r2SCAN+rVV10 run on supported Au cluster of 3 atoms on α-SiO2(101) (cristobalite) with 4.9 single SiOH/nm², lowest-energy 2D structure, lying flat (remark: the flat form isn't level) finished: smallest Au-Au separation within the cluster = 2.51 angstrom, closest contact with a surface O atom = 2.26 angstrom, cluster charge by Bader (QTAIM) partitioning = -0.06 e, net Hirshfeld spin moment of the cluster = 0.8 μ_B, adhesion energy of the cluster to the support, without cluster relaxation energy (positive = attractive) = 1.47 eV
r2SCAN+rVV10 run on Au_4 cluster adsorbed on a freestanding MoS2 monolayer with a top-side S vacancy concentration of 1/16, most stable 3D or vertical isomer finished: smallest Au-Au separation within the cluster = 2.56 angstrom, closest contact with a surface S atom = 2.40 angstrom, cluster charge by Bader (QTAIM) partitioning = -0.45 e, net Hirshfeld spin moment of the cluster = 0.0 μ_B, adhesion energy of the cluster to the support, without cluster relaxation energy (positive = attractive) = 4.24 eV
r2SCAN+rVV10 run on Au_4 on α-Al2O3(0001) with 15.3 μ-OH per nm² (hydroxylated surface), lowest-energy 2D structure, lying flat (remark: the flat form may be barely stable, or a saddle; the flat form isn't level) finished: smallest Au-Au separation within the cluster = 2.67 angstrom, closest contact with a surface H atom = 2.31 angstrom, cluster charge by Bader (QTAIM) partitioning = -0.10 e, net Hirshfeld spin moment of the cluster = 0.0 μ_B, adhesion energy of the cluster to the support, without cluster relaxation energy (positive = attractive) = 1.66 eV
DFT-PBEsol run on Au_4 on clean Ta-terminated θ-TaN(0001), most stable 3D or vertical isomer finished: smallest Au-Au separation within the cluster = 2.72 angstrom, closest contact with a surface Ta atom = 2.69 angstrom, cluster charge by Bader (QTAIM) partitioning = -1.97 e, net Hirshfeld spin moment of the cluster = 0.0 μ_B, adhesion energy of the cluster to the support, without cluster relaxation energy (positive = attractive) = 11.61 eV
r2SCAN+rVV10 run on cluster of 3 Au atoms on a single layer of 1T-HfS2, most stable 3D or vertical isomer finished: smallest Au-Au separation within the cluster = 2.58 angstrom, closest contact with a surface S atom = 2.29 angstrom, cluster charge by Bader (QTAIM) partitioning = 0.28 e, net Hirshfeld spin moment of the cluster = 0.0 μ_B, adhesion energy of the cluster to the support, without cluster relaxation energy (positive = attractive) = 2.73 eV
r2SCAN+rVV10 run on Au_3/h-BN monolayer, most stable 3D or vertical isomer finished: smallest Au-Au separation within the cluster = 2.52 angstrom, closest contact with a surface N atom = 2.22 angstrom, cluster charge by Bader (QTAIM) partitioning = -0.13 e, net Hirshfeld spin moment of the cluster = 0.9 μ_B, adhesion energy of the cluster to the support, without cluster relaxation energy (positive = attractive) = 1.28 eV
r2SCAN+rVV10 run on supported Au_3 cluster on bare AlN(10-10), most stable 3D or vertical isomer finished: smallest Au-Au separation within the cluster = 2.55 angstrom, closest contact with a surface N atom = 2.17 angstrom, cluster charge by Bader (QTAIM) partitioning = -0.66 e, net Hirshfeld spin moment of the cluster = 0.7 μ_B, adhesion energy of the cluster to the support, without cluster relaxation energy (positive = attractive) = 4.58 eV
r2SCAN+rVV10 run on a 6-atom Au cluster on bare Si(100), with buckled dimers (p(2×2)), lowest heaped or upright form finished: smallest Au-Au separation within the cluster = 2.68 angstrom, closest contact with a surface Si atom = 2.29 angstrom, cluster charge by Bader (QTAIM) partitioning = -2.61 e, net Hirshfeld spin moment of the cluster = 0.0 μ_B, adhesion energy of the cluster to the support, without cluster relaxation energy (positive = attractive) = 11.89 eV